Computed values

transition-state theory on RPBE//r²SCAN+rVV10 run on amorphous SiO2 with a surface OH density of 4.1 nm⁻², etch step (*O)2SiF2 + H(g) → (*O)SiHF2 + *O• (H• breaking the Si-O back bond, from the Si side; once the site has reacted with 1 HF), initial bond lengths of one Si at the site: Si–F 1.57, 1.58 Å and Si–O 1.60, 1.61 Å, 1.61 Å bond cleaved, 1.45 nm² cell (remark: r2SCAN+rVV10 missed its lab check on barriers; a lower path may exist; one patch of a glass that a learned potential made; one site of one small amorphous model; semilocal DFT tends to lower or remove radicals' barriers; the saddle may be that of another motion; the surface is metastable, as it has a lower form; this method's largest rise lies between other states) finished: log10 of the rate of crossing the barrier in s⁻¹ (from the gas at 1 Torr, per free site, 25 °C) = -27.4, log10 of the rate of crossing the barrier in s⁻¹ (from the gas at 1 Torr, per free site, 250 °C) = -13.5, log10 of the rate of crossing the barrier in s⁻¹ (from the gas at 1 Torr, per free site, 600 °C) = -6.1
transition-state theory on HSE06-D3(BJ)//r²SCAN+rVV10 with a ωB97M-V cluster correction run on H/Si0.5Ge0.5(100)-(2×1) at a coverage of one H on each dimer atom, etch step (*Ge)(*Si)(*SiH)GeF + HF(g) → (*Ge)(*SiH)GeF2 + *SiH (HF breaking the Ge-Si back bond), at the Ge initially bonded to F (1.77 Å), Si (2.40 Å), Si (2.46 Å) and Ge (2.44 Å), breaking its 2.40 Å bond, 1.22 nm² cell (remark: r2SCAN+rVV10 missed its lab check on barriers; one random arrangement of the alloy) finished: log10 of the rate of crossing the barrier in s⁻¹ (from the gas at 1 Torr, per free site, 25 °C) = -22.4, log10 of the rate of crossing the barrier in s⁻¹ (from the gas at 1 Torr, per free site, 250 °C) = -11.5, log10 of the rate of crossing the barrier in s⁻¹ (from the gas at 1 Torr, per free site, 600 °C) = -5.6, log10 of the rate constant of crossing the barrier in s⁻¹ (from the adsorbed state, 25 °C) = -20.8, log10 of the rate constant of crossing the barrier in s⁻¹ (from the adsorbed state, 250 °C) = -6.6, log10 of the rate constant of crossing the barrier in s⁻¹ (from the adsorbed state, 600 °C) = 1.1